At the B3LYP-D4/C-PCM with 12 explicit outer waters level, [Rh(C$_3$H$_4$N$_2$)(H$_2$O)$_5$]³⁺(aq) (octahedral, singlet, ligand bound by 1 ring N, protonated at ring N; ligand, in any protonation state: pyrazole) shows a d$_{av}$(Rh–N_ring) of 2.002 angstrom, a mean bond length ⟨Rh–O$_w$⟩ of 2.054 angstrom, a no. of H-bonds donated to outer H₂O of 10 and a count of accepted hydrogen bonds from outer-sphere water of 1.
According to HSE06 on r2SCAN geometries, a Ga atom (bonded to 5 O; 3.19 Å from the defect) at an O vacancy holding one H (charge +1; as H on metal; the missing O was bonded to 2 In and 1 Zn; nearest metals In at 2.1 Å, Zn at 2.5 Å, Zn at 2.6 Å, In at 2.7 Å and Zn at 3.2 Å) in amorphous In-Ga-Zn-O (In:Ga:Zn = 2:1:2) (remark: such values missed their lab check; a learned potential made the glass; the sign means little, as η is near 1) has a ⁷¹Ga quadrupolar coupling constant C_Q of 21.7 MHz.
According to r2SCAN with semicore states, an O atom (bonded to 1 In and 3 Zn at 1.95 to 2.18 Å) in amorphous In-Zn oxide (In:Zn = 1:2) (defect-free, quenched sample 6) (remark: such values missed their lab check; a learned potential made the glass) has a ¹⁷O quadrupole coupling C_Q (eQV_zz/h) of -1.47 MHz.
According to HSE06+D3(BJ), an O vacancy near the interface of amorphous Al2O3 on monolayer WSe2 (5.8 Å into the amorphous Al2O3 from interface 1, at a site bonded to 4 Al) (remark: one site in one model) has a total spin moment in charge state 0 of 0.00 μ_B and a d$_{min}$(Al–Al) across the vacancy, q = 0 of 2.71 angstrom.
According to RPBE + harmonic transition-state theory on rescaled r2SCAN geometries and vibrations, one additional S atom incorporated in an amorphous Ta$_2$N matrix (mean across supercells, quantum tunneling not included) (remark: not checked against measurements; a most stable site has a host atom moved to another place, and a lower one may have been missed; an unconverged hop may be higher; mostly host atoms move at a saddle, so the prefactor is poor; for H in metallic glasses such barriers are mostly above the measured ones; a learned potential made the glass; may be off by several orders of magnitude) has a log10 diffusivity (m²/s, 25 °C) of -66.4, a log10 diffusivity (m²/s, 100 °C) of -54.4 and a log10 diffusivity (m²/s, 400 °C) of -33.2.
According to HSE, Ir on Hf's site in monoclinic HfO2 (space group P21/c) (charge +2, spin 3/2, about C1 symmetry, nucleus: O with 1 Ir at 1.99 Å and 3 Hf at 2.21 to 2.40 Å, 1.99 Å from the atom with the most spin) (remark: the ground state is unsure) has a principal component of A(¹⁷O) with the smallest absolute value of 4.06 MHz, a ¹⁷O principal hyperfine coupling constant (middle by magnitude) of -4.63 MHz, a largest-magnitude principal value of the ¹⁷O hyperfine tensor of -13.1 MHz and a core-polarization contribution to the ¹⁷O isotropic hyperfine coupling constant of 5.56 MHz.
According to GGA-PBEsol, a kink in a step parallel to the [1$\bar{1}$1] direction on the (110) facet of NiAl (space group Pm$\bar{3}$m, No. 221) (unreconstructed stepped (6 5 $\bar{2}$) surface, kink–kink distance 8.3 Å, terrace width 7.7 Å, kink deficient in aluminum by 0.5 atoms with respect to bulk and terrace stoichiometry, the Al atom having 8 neighbours inside 2.98 Å) has an outward relaxation perpendicular to the vicinal surface relative to the bulk-terminated position of -0.06 angstrom and a mean bond-length relaxation (d − d$_{bulk}$)/d$_{bulk}$ of -1.0 %.
At the RPBE on r2SCAN+rVV10 geometries level, a shorted Ru(0001)/t-HfO$_2$(100) (P42/nmc)/Ru(0001) capacitor (8 cation planes thick, clamped to the polar phase's lattice, pseudocubic indices, fourfold axis in the plane along the polar phase's long axis, hcp Ru strained to fit the film, abrupt single-domain model) (remark: not checked against measurements; the electrode is strained by up to 6.4%; the film's middle turned polar) shows an electric field across the film thickness (magnitude) of 2.2 MV/cm.
At the r2SCAN-D4//ωB97X-D3(BJ) level, the vapor-phase ligand metathesis of WH$_2$F$_4$ with AlH$_3$ giving WH$_3$F$_3$ and AlH$_2$F (remark: not checked against measurements) shows an enthalpy of reaction at 298 K of -84.5 kJ mol⁻¹.
At the DFT-LDA level, a bilayer of H-MoSTe (S-Mo-Te from the bottom) sliding from AbA BaB to AbA CbC stacking (stacking written from the bottom layer up, anion sites capitalized) (remark: not checked against measurements) shows an in-plane lattice parameter a constrained to the monolayer value of 3.292 angstrom.
At the r2SCAN on HSE06 geometries level, Y on Sn's site in rutile SnO2 (space group P42/mnm) (charge +1, spin 1, about C2v symmetry, nucleus: O with 2 Sn at 2.04 Å and 1 Y at 2.18 Å, 3.01 Å from the atom with the most spin, mean of 2 alike) (remark: in a test radical the isotropic part was over 25% off the all-electron value) shows an a$_{iso}$(¹⁷O) of -3.42 MHz and an anisotropic ¹⁷O hyperfine coupling constant b (A∥ = a + 2b) of -2.99 MHz.
According to ωB97X-D3(BJ), the complex of RuO(CH$_3$)$_3$F with Al(CH$_3$)$_2$F formed when RuO(CH$_3$)$_2$F$_2$ and Al(CH$_3$)$_3$ exchange ligands in the gas phase (multiplicity: singlet) has a d(Al–F) for the bond formed by the reaction of 1.76 angstrom and a Mayer bond order of the new Al–F bond made by the reaction of 0.71.
At the optB86b-vdW on r2SCAN geometries level, vacancy-assisted Cu migration in Ag (space group Fm$\bar{3}$m, No. 225) (Ag-site substitutional–vacancy pair, vacancy also on the Ag site) (remark: the same calculation in r2SCAN missed its lab check on differences between solutes) shows an intrinsic diffusion activation energy (equilibrium vacancies) of 1.57 eV and an activation energy for diffusion with a frozen-in vacancy concentration of 0.62 eV.
At the r²SCAN level, Sr on Hf's site next to Ti on Hf's site in HfZrO4 (space group Pc) (polar orthorhombic phase, Hf and Zr in alternate (001) planes, charge -2, atom: Sr with 8 O at 2.26 to 3.05 Å, part of the defect) shows a Sr Bader charge q (ground state) of 1.59 e.
According to r²SCAN, Hf on Al's site next to interstitial H in wurtzite AlN (space group P63mc) (charge -1, C1 symmetry, local vibrational mode: the 3rd highest of 3) has a fractional contribution of the defect's hydrogen atom to the kinetic energy of the mode of 0.94 and a tilt of the defect H atom's oscillation direction away from the c-axis of 10 °.
At the optB86b-vdW on r2SCAN geometries level, the point defect Ti$_\text{Nb}$ in NbAl$_3$ (space group I4/mmm, No. 139) (element-rich limits at μ$_i$ = μ$_i$(pure element) or where a vacancy formation energy reaches zero, other compounds neglected) (remark: not checked against measurements) shows a Ti impurity formation energy in the Nb-rich limit, referenced to bulk Ti of 0.12 eV and a Ti impurity formation energy in the Al-rich limit, referenced to bulk Ti of -1.56 eV.